- the reaction TiCpCl* → Ti(Cp)* + Cl* on N/Ti-terminated TiN(100): rev-vdW-DF2 (remark: this method missed its lab check) activation energy from the adsorbed reactant 1.49 eV
- CaF2-type nickel disilicide, vacancy–P defect pair (V_Si–P_Si), in the lowest-energy configuration along its migration path: GGA-PBEsol (remark: not checked against measurements) relaxation volume -9.3 Å^3
- cubic Al₂Sc (Fd3̄m), native Sc interstitial (Scᵢ): RPBE (remark: not checked against measurements; its lowest form is Sc on Al's site plus Al interstitial) E_f,eff (300 °C, stoichiometric composition) 4.25 eV, association energy (positive if bound) for Sc on Al's site and Al interstitial 0.71 eV
- C₂H₅* + O* → C₂H₄* + OH* on Ru(101̄1): RPBE//rev-vdW-DF2 (remark: not checked against measurements) reaction energy relative to isolated adsorbed species, without coadsorbate interactions 0.29 eV